Simulation summary

| Crystal | Space group | Case | Method | Result |
|---|---|---|---|---|
| GaInScY | P4mm | in the unit cell of LaYInGa | DFT (r2SCAN) | basal-plane ρλ 15.37 10⁻¹⁶ Ω m²; c-axis resistivity scaling figure of merit (ρ_0λ) 16.99 10⁻¹⁶ Ω m² |
| NiSiTa | F-43m | biaxially strained by +2% in the (001) plane | r2SCAN+rVV10 | basal-plane ρλ 9.627 10⁻¹⁶ Ω m²; c-axis resistivity scaling figure of merit (ρ_0λ) 9.578 10⁻¹⁶ Ω m²; E_strain 10.90 meV per atom; average of the two in-plane principal stresses (tension taken as positive) 5.819 GPa |
| D022 MoNi3 | I4/mmm | - | DFT (r2SCAN) | basal-plane ρλ 6.557 10⁻¹⁶ Ω m²; c-axis resistivity scaling figure of merit (ρ_0λ) 26.02 10⁻¹⁶ Ω m² |
| LaNiAl3 | I4mm | - | DFT (PBEsol) | basal-plane ρλ 13.26 10⁻¹⁶ Ω m²; c-axis resistivity scaling figure of merit (ρ_0λ) 14.55 10⁻¹⁶ Ω m²; Poisson's ratio (Voigt–Reuss–Hill average) 0.269; polycrystalline P-wave velocity 5.690 km s⁻¹; polycrystalline shear wave velocity 3.201 km s⁻¹; θ_D from the mean sound velocity 398.3 K |
| α-Ca | - | uniaxial [111] strain of +1.5% | WC | basal-plane ρλ 11.52 10⁻¹⁶ Ω m²; c-axis resistivity scaling figure of merit (ρ_0λ) 12.57 10⁻¹⁶ Ω m² |
| P2Si2TaTi | P4mm | - | DFT (PBEsol) | basal-plane ρλ 15.63 10⁻¹⁶ Ω m²; c-axis resistivity scaling figure of merit (ρ_0λ) 53.75 10⁻¹⁶ Ω m²; Poisson's ratio (Voigt–Reuss–Hill average) 0.276; polycrystalline P-wave velocity 6.589 km s⁻¹; polycrystalline shear wave velocity 3.665 km s⁻¹; θ_D from the mean sound velocity 497.7 K |
| HfSb2 | I4/mmm | - | optB88-vdW | basal-plane ρλ 12.73 10⁻¹⁶ Ω m²; c-axis resistivity scaling figure of merit (ρ_0λ) 9.958 10⁻¹⁶ Ω m² |
| AlTiY | P4/nmm | - | DFT (PBEsol) | basal-plane ρλ 17.14 10⁻¹⁶ Ω m²; c-axis resistivity scaling figure of merit (ρ_0λ) 18.01 10⁻¹⁶ Ω m²; Poisson's ratio (Voigt–Reuss–Hill average) 0.339 |
| Ti3Zn | I4/mmm | - | DFT (PBEsol) | basal-plane ρλ 15.87 10⁻¹⁶ Ω m²; c-axis resistivity scaling figure of merit (ρ_0λ) 21.20 10⁻¹⁶ Ω m² |
| Ca4GaP | P4/mmm | - | DFT (PBEsol) | basal-plane ρλ 38.03 10⁻¹⁶ Ω m²; c-axis resistivity scaling figure of merit (ρ_0λ) 71.52 10⁻¹⁶ Ω m²; Poisson's ratio (Voigt–Reuss–Hill average) 0.274; polycrystalline P-wave velocity 5.010 km s⁻¹; polycrystalline shear wave velocity 2.797 km s⁻¹; θ_D from the mean sound velocity 302.3 K |
| AlYZn4 | P6/mmm | - | DFT (PBEsol) | basal-plane ρλ 15.54 10⁻¹⁶ Ω m²; c-axis resistivity scaling figure of merit (ρ_0λ) 12.99 10⁻¹⁶ Ω m²; Poisson's ratio (Voigt–Reuss–Hill average) 0.300; polycrystalline P-wave velocity 4.737 km s⁻¹; polycrystalline shear wave velocity 2.534 km s⁻¹; θ_D from the mean sound velocity 327.9 K |
| fcc Pd | - | biaxially strained by -1.5% in the (111) plane | TPSS | basal-plane ρλ 3.885 10⁻¹⁶ Ω m²; c-axis resistivity scaling figure of merit (ρ_0λ) 5.004 10⁻¹⁶ Ω m²; E_strain 6.578 meV per atom; average of the two in-plane principal stresses (tension taken as positive) -5.046 GPa |
| AuZr3 | P4/mmm | in the unit cell of Nb3Au | DFT (r2SCAN) | basal-plane ρλ 6.485 10⁻¹⁶ Ω m²; c-axis resistivity scaling figure of merit (ρ_0λ) 9.721 10⁻¹⁶ Ω m² |
| ScPd2In2 | P-3m1 | - | DFT (PBEsol) | basal-plane ρλ 21.92 10⁻¹⁶ Ω m²; c-axis resistivity scaling figure of merit (ρ_0λ) 11.08 10⁻¹⁶ Ω m²; Poisson's ratio (Voigt–Reuss–Hill average) 0.319; polycrystalline P-wave velocity 4.536 km s⁻¹; polycrystalline shear wave velocity 2.338 km s⁻¹; θ_D from the mean sound velocity 289.6 K |
| Al3Hf2W | R-3m | - | DFT (PBEsol) | basal-plane ρλ 18.54 10⁻¹⁶ Ω m²; c-axis resistivity scaling figure of merit (ρ_0λ) 9.860 10⁻¹⁶ Ω m²; Poisson's ratio (Voigt–Reuss–Hill average) 0.233; polycrystalline P-wave velocity 5.312 km s⁻¹; polycrystalline shear wave velocity 3.135 km s⁻¹; θ_D from the mean sound velocity 400.6 K |
| fcc Au | - | +3% biaxial strain parallel to (111), zero out-of-plane strain | DFT (r2SCAN) | basal-plane ρλ 8.859 10⁻¹⁶ Ω m²; c-axis resistivity scaling figure of merit (ρ_0λ) 8.767 10⁻¹⁶ Ω m²; E_strain 25.88 meV per atom; average of the two in-plane principal stresses (tension taken as positive) 7.334 GPa |
| AgCaCdLa | P4mm | - | DFT (r2SCAN) | basal-plane ρλ 13.44 10⁻¹⁶ Ω m²; c-axis resistivity scaling figure of merit (ρ_0λ) 32.41 10⁻¹⁶ Ω m² |
| Cu2TaW | P-6m2 | in the unit cell of TiTaCu2 | DFT (r2SCAN) | basal-plane ρλ 7.072 10⁻¹⁶ Ω m²; c-axis resistivity scaling figure of merit (ρ_0λ) 13.83 10⁻¹⁶ Ω m² |
| MgNiP | P4/nmm | - | DFT (PBEsol) | basal-plane ρλ 11.55 10⁻¹⁶ Ω m²; c-axis resistivity scaling figure of merit (ρ_0λ) 14.81 10⁻¹⁶ Ω m²; Poisson's ratio (Voigt–Reuss–Hill average) 0.276; polycrystalline P-wave velocity 6.538 km s⁻¹; polycrystalline shear wave velocity 3.637 km s⁻¹; θ_D from the mean sound velocity 501.7 K |
| Ba2GaZn | P4/mmm | - | DFT (r2SCAN) | basal-plane ρλ 26.07 10⁻¹⁶ Ω m²; c-axis resistivity scaling figure of merit (ρ_0λ) 13.53 10⁻¹⁶ Ω m² |
| Pd3Zn | P-6m2 | in the unit cell of Cu3Zn | DFT (PBEsol) | basal-plane ρλ 5.309 10⁻¹⁶ Ω m²; c-axis resistivity scaling figure of merit (ρ_0λ) 11.85 10⁻¹⁶ Ω m² |
| Ca2Rh3Zn | R-3m | - | DFT (PBEsol) | basal-plane ρλ 14.13 10⁻¹⁶ Ω m²; c-axis resistivity scaling figure of merit (ρ_0λ) 34.83 10⁻¹⁶ Ω m²; Poisson's ratio (Voigt–Reuss–Hill average) 0.330; polycrystalline P-wave velocity 4.958 km s⁻¹; polycrystalline shear wave velocity 2.496 km s⁻¹; θ_D from the mean sound velocity 322.3 K |
| ScHfIr2 | P4/mmm | - | DFT (r2SCAN) | basal-plane ρλ 26.59 10⁻¹⁶ Ω m²; c-axis resistivity scaling figure of merit (ρ_0λ) 6.311 10⁻¹⁶ Ω m² |
| BaZnSi3 | I-4m2 | - | DFT (PBEsol) | basal-plane ρλ 11.69 10⁻¹⁶ Ω m²; c-axis resistivity scaling figure of merit (ρ_0λ) 79.92 10⁻¹⁶ Ω m²; Poisson's ratio (Voigt–Reuss–Hill average) 0.259; polycrystalline P-wave velocity 5.084 km s⁻¹; polycrystalline shear wave velocity 2.900 km s⁻¹; θ_D from the mean sound velocity 354.4 K |
| AgTa | P4/mmm | - | DFT (PBEsol) | basal-plane ρλ 4.872 10⁻¹⁶ Ω m²; c-axis resistivity scaling figure of merit (ρ_0λ) 11.45 10⁻¹⁶ Ω m² |
| SrCdZn2Si2 | P-3m1 | - | DFT (PBEsol) | basal-plane ρλ 28.29 10⁻¹⁶ Ω m²; c-axis resistivity scaling figure of merit (ρ_0λ) 41.13 10⁻¹⁶ Ω m²; Poisson's ratio (Voigt–Reuss–Hill average) 0.387; polycrystalline P-wave velocity 3.879 km s⁻¹; polycrystalline shear wave velocity 1.667 km s⁻¹; θ_D from the mean sound velocity 207.4 K |
| BaMgSr2 | P4mm | in the unit cell of BaSr2Zn | DFT (PBEsol) | basal-plane ρλ 23.20 10⁻¹⁶ Ω m²; c-axis resistivity scaling figure of merit (ρ_0λ) 34.56 10⁻¹⁶ Ω m² |
| Rh2Ru | P-3m1 | - | DFT (PBEsol) | basal-plane ρλ 3.618 10⁻¹⁶ Ω m²; c-axis resistivity scaling figure of merit (ρ_0λ) 6.180 10⁻¹⁶ Ω m² |
| AgIn | I41/amd | - | DFT (r2SCAN) | basal-plane ρλ 9.021 10⁻¹⁶ Ω m²; c-axis resistivity scaling figure of merit (ρ_0λ) 8.845 10⁻¹⁶ Ω m² |
| Ru3Si2W | P4/mmm | - | DFT (PBEsol) | basal-plane ρλ 8.522 10⁻¹⁶ Ω m²; c-axis resistivity scaling figure of merit (ρ_0λ) 26.49 10⁻¹⁶ Ω m²; Poisson's ratio (Voigt–Reuss–Hill average) 0.297; polycrystalline P-wave velocity 6.498 km s⁻¹; polycrystalline shear wave velocity 3.491 km s⁻¹; θ_D from the mean sound velocity 493.6 K |
| AuSn2 | R-3m | - | r2SCAN+rVV10 | basal-plane ρλ 10.09 10⁻¹⁶ Ω m²; c-axis resistivity scaling figure of merit (ρ_0λ) 14.31 10⁻¹⁶ Ω m² |
| ordered Mg0.5Zn0.5Zr | P4/mmm | - | DFT (PBEsol) | basal-plane ρλ 8.092 10⁻¹⁶ Ω m²; c-axis resistivity scaling figure of merit (ρ_0λ) 16.74 10⁻¹⁶ Ω m²; Poisson's ratio (Voigt–Reuss–Hill average) 0.338; polycrystalline P-wave velocity 4.713 km s⁻¹; polycrystalline shear wave velocity 2.333 km s⁻¹; θ_D from the mean sound velocity 290.6 K |